When cubic BeO2 (beryllium oxide) in No. 205 is calculated with N12 (remark: without LO-TO splitting), the highest optical phonon frequency at Γ is 969 cm^-1.